Computed values

formula  symmetry  method  remark  bulk elastic modulus [GPa]
V5Ni  Cmmm, No. 65  MACE-MPA-0 (machine-learned potential)  -  190
K3Na3AsP2H3  R3, No. 146  r2SCAN  -  19
CsRb2Cr3Se6  Cm, No. 8  HSE06  -  46
RhAu8  I4/mmm, No. 139  MACE-MPA-0 (machine-learned potential)  -  142
Ta3Mo5  I4/mmm  PBEsol  -  256
GeSi3C3Sn  P3m1, No. 156  GFN1-xTB (tight binding)  -  139
Ba4Cu3  C2/m, No. 12  r2SCAN  -  17
ordered Hg0.5Zn0.5S  Pmn21, No. 31  PBEsol  -  68
Ti6WAl5  Cmmm, No. 65  EAM (force field)  doubtful: it relaxed to a cell whose proportions differ from the given one's by over 8%  66
KLi2LuSb2  P-3m1  PBEsol  -  28
AgCu7  P4/mmm, No. 123  EAM (force field)  -  142
Cu2C3S3  P-1, No. 2  HSE06  -  52
TiTaMnIr  F-43m, No. 216  PBEsol  -  249
InGa6P7  R3, No. 146  MACE-MPA-0 (machine-learned potential)  -  79
Zn3Al  R-3m  SevenNet-0 (machine-learned potential)  -  73
Sn2PtS4Se2  Cm, No. 8  rVV10  doubtful: it relaxed to a cell whose proportions differ from the given one's by over 8%  40
Lu5ScRu4Al2  I4/mmm  PET-OMAD-S (machine-learned potential)  -  102
La3PS2  C2/m, No. 12  PET-MAD-S 1.6 (machine-learned potential)  -  80
Ga6In2As7Sb  Cm, No. 8  PET-OMAD-S (machine-learned potential)  -  57
Fe4Co3PtNi2  Amm2, No. 38  MACE-MPA-0 (machine-learned potential)  -  177
YCoSb2  P4/nmm, No. 129  PBEsol  -  84
Ti2Ta2Zn  Fmmm, No. 69  PBEsol  -  141
Ba2RhPdGa  P4/nmm, No. 129  PBEsol  -  35
Nb2WMoC4  P3m1, No. 156  PET-OMat-S (machine-learned potential)  -  311